Calculated properties

Crystal, Case, Functional, Remark, E_seg vs. substitutional solute in bulk Cu (E_seg < 0: segregation favored) [eV]
Ni at the Σ11 (113)[1-10] symmetric tilt grain boundary in fcc Cu, "substituting for Cu 2.2 Å from the boundary plane, one solute atom per 0.85 nm²", r²SCAN, this method missed its lab check, 0.04